First-principles data

According to rev-vdW-DF2, a 6-layer stack of WSe2 in AbA BcB AbA CaC AbA BcB stacking (sites lettered from the bottom, anions in capitals) (remark: not checked against measurements) has an electrostatic potential offset of layer 2 relative to layer 1 (averaged over each layer's atoms, layers labelled from the bottom) of -40.9 mV, an electrostatic potential offset of layer 3 relative to layer 2 (averaged over each layer's atoms, layers labelled from the bottom) of 51.8 mV, an electrostatic potential offset of layer 4 relative to layer 3 (averaged over each layer's atoms, layers labelled from the bottom) of 52.2 mV, an electrostatic potential offset of layer 5 relative to layer 4 (averaged over each layer's atoms, layers labelled from the bottom) of -52.4 mV and an electrostatic potential offset of layer 6 relative to layer 5 (averaged over each layer's atoms, layers labelled from the bottom) of -62.3 mV.